Sr3ZrTi2O9 (P-3), Nb substituting for Ti, 1 in 6 by SevenNet-l3i5 (machine-learned potential) => substitution energy 1.55 eV
ordered Hf0.5Zr0.5O2 (Pc), point defect Y_{Zr}, 1 in 4 by PBEsol => substitution energy 2.40 eV